Chevrel-phase Mo6SnS8 by PET-OMat-S (machine-learned potential) -> E_form -0.7 eV atom⁻¹
SrHgPCl [Pmm2] by MACE-MPA-0 (machine-learned potential) -> E_form -1.0 eV atom⁻¹
PdNiSi2 [P4mm] by PET-OMat-S (machine-learned potential) -> E_form -0.4 eV atom⁻¹
tungsten mononitride (WN) [P63/mmc] by DFT (PBEsol) (remark: doubtful: it includes the strain energy of another functional's geometry) -> E_form -0.4 eV atom⁻¹; vs experiment: WN (phase not stated): formation enthalpy -24 kJ/mol, or -0.124 eV/atom
lutetium niobate (LuNbO4) [P21] by PW91 -> E_form -3.2 eV atom⁻¹
HfVAsP [Imm2] by vdW-DF-cx (remark: doubtful: it includes the strain energy of another functional's geometry) -> E_form -0.8 eV atom⁻¹
zirconium dibromide (ZrBr2), nanosheet by DFT (PBEsol) -> E_form -1.5 eV atom⁻¹
Au2CuSn3 [P63/mmc] by TPSS (remark: doubtful: it includes the strain energy of another functional's geometry) -> E_form -0.1 eV atom⁻¹
CaSrTi2O6 [Amm2] by DFT (PBEsol) -> E_form -3.3 eV atom⁻¹
ordered PbS0.5Se0.5 [P4/mmm] by DFT (PBEsol) -> E_form -0.5 eV atom⁻¹
HgLaTe2 [R-3m] by DFT (PBE) -> E_form -0.9 eV atom⁻¹
PbAl2ZrO6 [R32] by r2SCAN meta-GGA -> E_form -2.8 eV atom⁻¹